First-principles data

When a Zn atom (bonded to 4 O; 3.52 Å from the defect) at an O vacancy holding one H (charge -1; as H on metal; the missing O was bonded to 3 In and 1 Zn; nearest metals Zn at 1.7 Å, In at 2.0 Å, In at 2.3 Å, In at 2.3 Å and Zn at 3.0 Å) in am-InGaZnO4 is calculated with r2SCAN meta-GGA (remark: not checked against measurements; a learned potential made the glass; it may ionize in a larger cell; metals trap two of the electrons, and in HSE06 such forms are almost never as stable as charge +1; without the cell's charged background, about 0.2 eV higher per unit of positive charge; with the core hole its sign may differ), the initial-state Zn 1s core-level binding energy shift relative to the Zn average in the defect-free film is 0.11 eV and the initial-state chemical shift of the Zn 1s XPS binding energy from the same atom's defect-free value is 0.01 eV.